Calculated properties

1. ZrTiO4 (space group Cmmm), -0.75% uniaxial strain along [001]: PET-MAD-S 1.6+D3(BJ) (machine-learned potential) volume 11.5 Å³/atom
2. tetragonal Zn₂NF (zinc nitride fluoride) (space group P4̄m2), pressure: 5 GPa: MACE-MPA-0 (machine-learned potential) volume 13.8 Å³/atom
3. trigonal ordered Hg₀.₅Zn₀.₅Se (space group P3m1): PBE+D3(BJ) volume 25.9 Å³/atom
4. SnGe (space group P63/mmc), at 4.5 GPa: PBE volume 23.0 Å³/atom
5. orthorhombic CrMoN₂ (space group Pmm2): PBEsol volume 9.0 Å³/atom
6. Nb3CS2 (space group P-3m1), at 6 GPa: PET-OMat-S (machine-learned potential) volume 14.3 Å³/atom
7. monoclinic NbMoRu₃Co₃ (space group Pm): r2SCAN volume 12.9 Å³/atom
8. orthorhombic Ta₂ReMoP₄ (space group Pmm2): r2SCAN volume 14.9 Å³/atom
9. rhombohedral ScBi₂FeO₆ (space group R3), biaxially strained by -2.4% in the (0001) plane: PET-OMat-S (machine-learned potential) volume 13.1 Å³/atom
10. wurtzite Si₀.₅Ge₀.₅ (space group P6₃mc): GFN1-xTB (tight binding) volume 23.2 Å³/atom
11. tetragonal BaCuHfO₄ (space group I4mm), pressure: 8 GPa: PBEsol volume 12.5 Å³/atom
12. orthorhombic Mo₄Hf₄CN₇ (space group Amm2), pressure: 5 GPa: PBEsol volume 10.5 Å³/atom